orthorhombic silicon carbodiimide nitride (Si2CN4) [#41], Ba at the C position (BaC)
functional: r2SCAN
remark: this charge state isn't settled
shortest Ba–N separation, defect charge +4: 2.83 Å
Ba dopant offset from the lattice site at q = +4: 2.12 Å
shortest Ba–N separation, defect charge +3: 2.75 Å
Ba dopant offset from the lattice site at q = +3: 2.17 Å
shortest Ba–N separation, defect charge +2: 2.67 Å
Ba dopant offset from the lattice site at q = +2: 2.41 Å